Simulation summary

[r²SCAN] ZrGeSi (130) surface [Cmcm, No. 63]: surface energy γ = 1.40 J/m²
[HSE] ZnS2O6F2 [R-3]: calculated smallest direct gap = 8.06 eV
[r²SCAN] Hf2Cu2Ga3 [Cmmm, No. 65]: crystallographic density Dx = 10.40 g/cm^3, energy relative to competing phases = 91 meV per atom, cohesive energy (E_coh) = 4.49 eV/atom, D(EF) = 0.40 per eV per atom
[r²SCAN] CsYCdSe3 [Cmcm, No. 63]: ε_elec from r2SCAN = 5.09
[r²SCAN] AuSi29N40 (100) surface [P1, No. 1]: surface energy γ = 2.20 J/m²
[r²SCAN] MoPt15B16 [Cm, No. 8]: mean atomic volume = 11.6 Å³ per atom
[RPBE] BaThPd2P2 [P-3m1], (0001) surface: RPBE ΔE_ads(*H) = -0.35 eV
[G0W0 from r2SCAN (with r2SCAN's spin-orbit coupling added)] LaAl3O6 [C2/c, No. 15]: calculated smallest direct gap from G0W0 with spin-orbit coupling = 6.97 eV, lowest direct bandgap relative to the fundamental bandgap (one-shot GW with spin-orbit interaction) = 0.09 eV
[r²SCAN] RbMnGaF6 [Pnma, No. 62]: maximum magnetic moment on an individual atom = 4.13 μB, volume magnetization μ0M = 0.00 T, ferromagnetic stabilization energy relative to the lowest competing magnetic order = -15 meV per magnetic atom
[r2SCAN+rVV10] Ag3BiSe3 (10-10) surface [P-31m, No. 162] (remark: perhaps lowered by a distortion): surface energy γ = 0.51 J/m²
[r2SCAN+rVV10] MgTi3N4 (001) surface [I4/mmm, No. 139]: surface energy γ = 1.67 J/m²
[r²SCAN] Y2Ni2Cu [Immm, No. 71]: B0 = 99 GPa